Relaxed structures from a DFT study of a vacancy of O next to interstitial H in ZrSiO4 (I41/amd)

They can include metastable forms, forms that only their symmetry keeps from distorting, and reference structures, such as a clean host or a free molecule. Many lattices were held, and may come from another functional. Learned potentials proposed many of the starting structures, and made any amorphous part.

A supercell with the defect (1 H, 63 O, 16 Si and 16 Zr atoms, charge -2, net moment 1 μB), relaxed in r2SCAN:
96
Lattice="6.6228 6.6228 5.988 -6.6228 -6.6228 5.988 6.6228 -6.6228 -5.988" pbc="T T T"
O 6.61 -6.183 -4.825
Si 6.631 -4.974 -3.741
O 5.411 -4.967 -2.674
O 7.848 -4.99 -2.67
Zr 3.323 -4.977 -2.249
O 3.295 -9.523 -1.786
O 3.309 -7.054 -1.796
O 3.315 -2.88 -1.819
O 9.867 -2.844 -1.821
O 6.653 -2.91 -1.25
Si 3.306 -8.284 -0.744
Zr 6.632 -4.956 -0.739
Si 3.317 -1.664 -0.719
Si 9.608 -1.576 -0.699
O 2.09 -4.953 -0.32
O 4.535 -4.967 -0.334
O 2.091 -8.274 0.331
O 4.534 -8.286 0.319
O 2.033 -1.659 0.286
O 10.972 -1.651 0.317
O 4.508 -1.652 0.359
Zr 7.175 -1.658 0.595
Zr 0 -8.276 0.741
Si 3.319 -4.958 0.74
Zr -0.079 -1.652 0.737
H 8.781 -2.609 0.788
O 6.647 -3.761 1.142
O 6.718 0.447 1.142
O 0.016 -10.374 1.179
O -0.005 -6.179 1.176
O 6.62 -6.198 1.183
O -0.023 -3.749 1.17
O 3.329 -6.186 1.791
O 3.307 -3.756 1.821
O 3.296 0.459 1.838
O 9.957 0.467 1.859
Si 0.006 -4.961 2.249
Si 6.643 -4.95 2.23
Zr 9.89 -1.692 2.227
Zr 3.357 -1.646 2.213
Si 6.644 1.639 2.23
Zr 3.31 -8.267 2.278
O 1.204 -8.253 2.635
O 1.214 -1.654 2.644
O -1.226 -8.295 2.65
O -1.215 -1.646 2.65
O 7.831 -1.624 2.723
O 5.294 -1.644 2.829
O -1.193 -4.99 3.341
O 1.236 -4.951 3.301
O 7.861 -4.971 3.311
O 5.428 -4.938 3.311
O 5.415 1.633 3.297
O 7.844 1.674 3.328
Si -0.003 -8.276 3.72
Zr 3.326 -4.97 3.727
Si 0.008 -1.654 3.723
Si 6.583 -1.645 3.748
Zr -3.283 -4.989 3.758
Zr 3.312 1.694 3.753
O 3.354 -7.035 4.107
O -3.309 -7.075 4.168
O 3.262 -2.883 4.183
O 3.251 -0.406 4.197
O -0.022 -7.028 4.743
O -0.002 -2.875 4.802
O 6.647 -2.871 4.831
O 0 -0.439 4.81
O 6.637 -0.431 4.841
O 6.565 3.749 4.816
Zr 0.017 -4.985 5.243
Zr 6.631 -4.957 5.233
Si 3.291 -1.65 5.23
Zr 6.627 1.653 5.235
O -4.529 -4.981 5.675
O -2.084 -4.968 5.679
O 2.114 -4.973 5.654
O 4.548 -4.96 5.669
O 4.543 1.64 5.653
O 2.109 1.665 5.7
O 2.082 -1.668 6.326
O 4.524 -1.662 6.293
Si -3.307 -4.963 6.746
Si 3.325 -4.976 6.737
Zr -0.008 -1.66 6.729
Si 3.348 1.627 6.752
O 0.003 -3.744 7.163
O -3.306 -3.735 7.806
O 3.31 -3.743 7.796
O 3.315 0.384 7.795
O 3.478 2.772 7.894
Zr 3.303 -1.674 8.244
O -1.217 -1.669 8.637
O 1.21 -1.662 8.682
Si -0.027 -1.657 9.732
O -0.05 -0.432 10.797

A supercell with the defect (1 H, 63 O, 16 Si and 16 Zr atoms, charge -2, net moment 1 μB), relaxed in HSE06:
96
Lattice="6.6228 6.6228 5.988 -6.6228 -6.6228 5.988 6.6228 -6.6228 -5.988" pbc="T T T"
O 6.611 -6.179 -4.828
Si 6.631 -4.973 -3.741
O 5.415 -4.967 -2.67
O 7.846 -4.986 -2.666
Zr 3.324 -4.978 -2.25
O 3.297 -9.52 -1.79
O 3.31 -7.057 -1.798
O 3.308 -2.878 -1.826
O 9.875 -2.841 -1.832
O 6.656 -2.908 -1.247
Si 3.306 -8.285 -0.742
Zr 6.635 -4.951 -0.737
Si 3.301 -1.665 -0.722
Si 9.616 -1.577 -0.707
O 2.094 -4.953 -0.326
O 4.533 -4.963 -0.338
O 2.093 -8.275 0.335
O 4.531 -8.286 0.323
O 2.019 -1.66 0.284
O 10.964 -1.649 0.325
O 4.48 -1.653 0.365
Zr 7.196 -1.657 0.594
Zr -0.001 -8.275 0.741
Si 3.32 -4.957 0.738
Zr -0.076 -1.651 0.737
H 8.786 -2.607 0.812
O 6.659 -3.767 1.137
O 6.726 0.455 1.137
O 0.015 -10.377 1.175
O -0.003 -6.175 1.172
O 6.623 -6.195 1.178
O -0.022 -3.752 1.165
O 3.328 -6.183 1.793
O 3.306 -3.76 1.825
O 3.296 0.461 1.843
O 9.955 0.469 1.862
Si 0.007 -4.961 2.248
Si 6.646 -4.952 2.23
Zr 9.891 -1.692 2.234
Zr 3.36 -1.647 2.214
Si 6.647 1.642 2.229
Zr 3.311 -8.267 2.278
O -1.223 -8.292 2.648
O 1.202 -8.256 2.629
O 1.211 -1.653 2.64
O -1.211 -1.648 2.646
O 7.827 -1.623 2.723
O 5.288 -1.644 2.836
O -1.189 -4.991 3.345
O 1.234 -4.951 3.305
O 7.858 -4.973 3.317
O 5.432 -4.937 3.312
O 5.42 1.634 3.3
O 7.842 1.675 3.332
Si 0 -8.277 3.72
Zr 3.327 -4.97 3.724
Si 0.009 -1.653 3.723
Zr -3.282 -4.991 3.757
Si 6.58 -1.645 3.751
Zr 3.313 1.695 3.752
O 3.354 -7.037 4.096
O -3.316 -7.079 4.161
O 3.261 -2.882 4.181
O 3.251 -0.407 4.197
O -0.01 -7.031 4.746
O -0.002 -2.872 4.806
O 6.645 -2.868 4.838
O 0 -0.441 4.813
O 6.635 -0.432 4.847
O 6.562 3.752 4.819
Zr 0.022 -4.988 5.243
Zr 6.632 -4.956 5.233
Si 3.29 -1.651 5.231
Zr 6.628 1.654 5.234
O 2.12 -4.976 5.648
O 4.541 1.644 5.65
O -4.524 -4.981 5.671
O -2.086 -4.972 5.674
O 4.547 -4.963 5.663
O 2.115 1.668 5.693
O 2.085 -1.669 6.33
O 4.521 -1.664 6.299
Si -3.305 -4.965 6.745
Si 3.327 -4.978 6.735
Zr -0.009 -1.66 6.727
Si 3.348 1.627 6.753
O 0.003 -3.745 7.158
O -3.304 -3.739 7.808
O 3.312 -3.748 7.799
O 3.315 0.386 7.797
O 3.472 2.768 7.9
Zr 3.301 -1.676 8.244
O -1.214 -1.667 8.631
O 1.205 -1.662 8.677
Si -0.029 -1.656 9.732
O -0.053 -0.434 10.8

A supercell with the defect (1 H, 63 O, 16 Si and 16 Zr atoms, charge -2, net moment 1 μB), relaxed in PBEsol:
96
Lattice="6.6228 6.6228 5.988 -6.6228 -6.6228 5.988 6.6228 -6.6228 -5.988" pbc="T T T"
O 6.608 -6.185 -4.837
Si 6.629 -4.974 -3.742
O 5.408 -4.968 -2.663
O 7.849 -4.988 -2.66
Zr 3.322 -4.975 -2.247
O 3.294 -9.525 -1.797
O 3.309 -7.052 -1.807
O 3.319 -2.882 -1.829
O 9.866 -2.847 -1.828
O 6.648 -2.913 -1.235
Si 3.308 -8.284 -0.742
Zr 6.633 -4.959 -0.741
Si 3.322 -1.665 -0.715
Si 9.584 -1.574 -0.691
O 2.087 -4.953 -0.331
O 4.537 -4.966 -0.344
O 2.091 -8.274 0.344
O 4.539 -8.286 0.33
O 2.033 -1.659 0.301
O 10.969 -1.654 0.328
O 4.519 -1.654 0.374
Zr 7.15 -1.659 0.591
Zr 0.003 -8.276 0.74
Si 3.319 -4.957 0.74
Zr -0.087 -1.652 0.732
H 8.784 -2.601 0.78
O 6.654 -3.752 1.131
O 6.719 0.438 1.131
O 0.015 -10.371 1.167
O -0.006 -6.181 1.164
O 6.62 -6.196 1.171
O -0.025 -3.745 1.157
O 3.33 -6.189 1.803
O 3.304 -3.754 1.834
O 3.295 0.456 1.85
O 9.954 0.46 1.87
Si 0.004 -4.96 2.248
Si 6.644 -4.947 2.23
Zr 9.896 -1.693 2.232
Zr 3.348 -1.646 2.219
Si 6.645 1.635 2.229
Zr 3.314 -8.268 2.281
O -1.223 -8.296 2.641
O 1.211 -8.253 2.624
O 1.212 -1.654 2.63
O -1.22 -1.647 2.641
O 7.833 -1.622 2.698
O 5.287 -1.645 2.822
O 1.236 -4.952 3.312
O 7.863 -4.972 3.323
O 5.425 -4.932 3.321
O 5.413 1.63 3.308
O 7.847 1.674 3.339
O -1.198 -4.987 3.351
Si 0.005 -8.276 3.722
Zr 3.325 -4.975 3.727
Si 0.007 -1.654 3.723
Si 6.586 -1.645 3.744
Zr -3.285 -4.991 3.759
Zr 3.312 1.698 3.752
O 3.355 -7.035 4.099
O -3.305 -7.074 4.159
O 3.258 -2.886 4.173
O 3.247 -0.402 4.186
O -0.03 -7.023 4.755
O -0.002 -2.878 4.814
O 6.655 -2.872 4.839
O 0 -0.437 4.821
O 6.643 -0.428 4.848
O 6.567 3.747 4.826
Zr 0.018 -4.982 5.241
Zr 6.63 -4.956 5.233
Si 3.292 -1.65 5.23
Zr 6.626 1.653 5.234
O 2.11 -4.976 5.641
O 4.544 1.641 5.643
O -4.532 -4.981 5.664
O -2.081 -4.969 5.669
O 4.55 -4.961 5.657
O 2.105 1.668 5.687
O 2.083 -1.667 6.339
O 4.529 -1.662 6.304
Si -3.307 -4.964 6.746
Si 3.323 -4.982 6.736
Zr -0.005 -1.66 6.731
Si 3.345 1.631 6.752
O 0.003 -3.744 7.152
O -3.304 -3.732 7.817
O 3.309 -3.744 7.807
O 3.314 0.386 7.808
O 3.469 2.78 7.903
Zr 3.309 -1.674 8.245
O -1.216 -1.669 8.625
O 1.217 -1.661 8.67
Si -0.023 -1.656 9.732
O -0.05 -0.429 10.807

A supercell with the defect (1 H, 63 O, 16 Si and 16 Zr atoms, charge -2, net moment 1 μB), relaxed in RPBE:
96
Lattice="6.6228 6.6228 5.988 -6.6228 -6.6228 5.988 6.6228 -6.6228 -5.988" pbc="T T T"
O 6.61 -6.188 -4.828
Si 6.63 -4.973 -3.741
O 5.403 -4.968 -2.673
O 7.852 -4.99 -2.667
Zr 3.322 -4.978 -2.248
O 3.293 -9.53 -1.788
O 3.309 -7.049 -1.798
O 3.321 -2.888 -1.818
O 9.858 -2.849 -1.811
O 6.647 -2.917 -1.245
Si 3.307 -8.286 -0.742
Zr 6.631 -4.957 -0.738
Si 3.327 -1.666 -0.713
Si 9.577 -1.573 -0.681
O 2.082 -4.954 -0.321
O 4.54 -4.969 -0.335
O 2.086 -8.273 0.336
O 4.542 -8.288 0.322
O 2.032 -1.66 0.29
O 10.972 -1.652 0.319
O 4.531 -1.653 0.364
Zr 7.168 -1.658 0.591
Zr 0.001 -8.275 0.738
Si 3.318 -4.959 0.741
Zr -0.087 -1.651 0.733
H 8.788 -2.61 0.769
O 6.64 -3.745 1.142
O 6.712 0.432 1.143
O 0.017 -10.366 1.177
O -0.009 -6.185 1.172
O 6.619 -6.2 1.182
O -0.025 -3.741 1.167
O 3.331 -6.194 1.796
O 3.306 -3.75 1.823
O 3.295 0.453 1.842
O 9.952 0.455 1.86
Si 0.004 -4.961 2.248
Si 6.643 -4.945 2.23
Zr 9.895 -1.695 2.226
Zr 3.355 -1.646 2.213
Si 6.643 1.636 2.23
Zr 3.31 -8.267 2.287
O -1.229 -8.296 2.649
O 1.212 -8.248 2.633
O 1.219 -1.654 2.638
O -1.223 -1.643 2.649
O 7.841 -1.624 2.707
O 5.292 -1.644 2.819
O -1.199 -4.991 3.344
O 1.241 -4.953 3.302
O 7.868 -4.97 3.312
O 5.421 -4.932 3.313
O 5.406 1.632 3.299
O 7.849 1.677 3.33
Si 0.001 -8.276 3.722
Zr 3.327 -4.974 3.728
Si 0.009 -1.654 3.722
Si 6.587 -1.645 3.741
Zr -3.284 -4.992 3.76
Zr 3.311 1.7 3.755
O 3.354 -7.031 4.115
O -3.303 -7.071 4.169
O 3.258 -2.89 4.18
O 3.247 -0.398 4.196
O -0.032 -7.021 4.749
O -0.002 -2.882 4.803
O 6.655 -2.876 4.827
O 0 -0.433 4.813
O 6.645 -0.424 4.836
O 6.561 3.743 4.819
Zr 0.018 -4.983 5.243
Zr 6.631 -4.954 5.232
Si 3.291 -1.65 5.229
Zr 6.626 1.654 5.233
O -4.535 -4.982 5.674
O -2.077 -4.967 5.68
O 2.106 -4.977 5.652
O 4.554 -4.959 5.668
O 4.546 1.641 5.651
O 2.098 1.666 5.701
O 2.077 -1.669 6.33
O 4.533 -1.664 6.293
Si -3.308 -4.962 6.748
Si 3.324 -4.982 6.736
Zr -0.007 -1.66 6.73
Si 3.345 1.629 6.754
O 0.004 -3.741 7.16
O -3.308 -3.727 7.811
O 3.308 -3.741 7.799
O 3.314 0.379 7.799
O 3.481 2.781 7.896
Zr 3.306 -1.677 8.247
O -1.222 -1.672 8.635
O 1.219 -1.662 8.682
Si -0.025 -1.656 9.733
O -0.052 -0.424 10.798
